First-principles data

We ran OFR2 on the scandium carbide Sc₈C₅ (space group C2/m) and found that its near-Fermi-level density of states (DOS, window half-width ≈ 0.4 eV) is 0.576 states/eV per atom.
We ran DFT (PBEsol) on SrZn3 (space group Pmmn) and found that its near-Fermi-level density of states (DOS, window half-width ≈ 0.4 eV) is 0.496 states/eV per atom.
We ran DFT (r2SCAN) on Co_Cu in LaCu₂Al₃ intermetallic (space group P6/mmm) (site fraction 1/18) and found that its near-Fermi-level density of states (DOS, window half-width ≈ 0.4 eV) is 0.324 states/eV per atom.
When W substituting for Pd in A15 V3Pd (space group Pm-3n) (1 in 8) is calculated with DFT (PBEsol), the near-Fermi-level density of states (DOS, window half-width ≈ 0.4 eV) is 1.213 states/eV per atom.
We ran HISS on Ca₂AgAuPb₄ intermetallic (space group P4̄m2) and found that its near-Fermi-level density of states (DOS, window half-width ≈ 0.4 eV) is 0.373 states/eV per atom.
When Ta_Mo in TiNbMo intermetallic (space group P3m1) (site fraction 1/9) is calculated with hybrid DFT (HSE06), the near-Fermi-level density of states (DOS, window half-width ≈ 0.4 eV) is 0.868 states/eV per atom.
When Cr_Fe (site 3 of 5) in iron aluminum silicide Fe₁₄AlSi (space group P4/mmm) (site fraction 1/28) is calculated with DFT (r2SCAN) (remark: doubtful), the near-Fermi-level density of states (DOS, window half-width ≈ 0.4 eV) is 0.617 states/eV per atom, the spin polarisation near the Fermi level is -42.12 %, the net spin magnetic moment per cell is 66.3 μB and the maximum atom-resolved spin moment is 2.848 μB.
We ran DFT (r2SCAN) on Ti_Ca in Ba₃CaPd intermetallic (space group R3̄m) (site fraction 1/7) and found that its near-Fermi-level density of states (DOS, window half-width ≈ 0.4 eV) is 0.837 states/eV per atom, its spin polarisation near the Fermi level is 3.31 %, its net spin magnetic moment per cell is 3.712 μB and its maximum atom-resolved spin moment is 2.787 μB.